clean β-Ga2O3(010) surface, surface Ga atom (bonded to 3 O, and to Cl of the adsorbate; 0.1 Å above the adsorbate-free surface's top heavy atom; Ga-O 1.82 to 1.91 Å, Ga-adsorbate Cl 2.22 Å) beside reacted HfCl4 (split into Cl3Hf (on Ga and O) and Cl (on Ga)), coverage 0.73 per nm²
functional: r²SCAN ΔSCF on r²SCAN+rVV10 geometries
remark: its lab check passed, but had no case like this; the surface is metastable, as it has a lower form; its calibration, in a metal, may not carry over; other products may be lower
binding energy Eb of the gallium 2p3/2 level with respect to the vacuum level of the surface without adsorbates (calibrated to one measured line): 1123.81 eV

bare GaAs(110), surface Ga atom (bonded to 3 As, and to N of the adsorbate; 0.4 Å below the adsorbate-free surface's top heavy atom) beside intact adsorbed NH3, coverage 0.74 per nm²
functional: HSE06 ΔSCF on r²SCAN+rVV10 geometries
remark: its lab check passed, but had no case like this; its calibration, in a metal, may not carry over
binding energy Eb of the gallium 2p3/2 level with respect to the vacuum level of the surface without adsorbates (calibrated to one measured line): 1121.92 eV

clean amorphous InGaZnO4, surface Ga atom (bonded to 3 O, and to N of the adsorbate; 1.1 Å below the adsorbate-free surface's top heavy atom) beside the adsorbed product of the step Hf(NMe2)3* → Hf(NMe2)2* + NMe2* (earlier: Hf(NMe2)4 dissociates at its bond to NMe2), coverage 0.86 per nm²
functional: HSE06 ΔSCF on r²SCAN+rVV10 geometries
remark: its lab check passed, but had no case like this; one small patch, and a learned potential made the glass; its calibration, in a metal, may not carry over; the product may have lower forms
binding energy Eb of the gallium 2p3/2 level with respect to the vacuum level of the surface without adsorbates (calibrated to one measured line): 1123.15 eV